According to TASK, the (10-10) surface plane of SrPtZn (P-62m, hexagonal) (film thickness 18.8 Å) has a density of states within about 0.2 eV of the Fermi level of 0.234 states/eV per atom.

At the vdW-DF3-opt2 level, MoPd7 (I4/mmm, tetragonal) shows a density of states within about 0.2 eV of the Fermi level of 0.942 states/eV per atom.

According to DFT (PBEsol), the (10-10) surface plane of TaAl (P63/mmc, hexagonal) (film thickness 12.6 Å) has a density of states within about 0.2 eV of the Fermi level of 0.607 states/eV per atom.

At the r2SCAN meta-GGA level, the (110) surface plane of ordered Hf0.5Zr0.5Si (P4/mmm, tetragonal) (film thickness 8.0 Å) (remark: doubtful) shows a density of states within about 0.2 eV of the Fermi level of 0.302 states/eV per atom.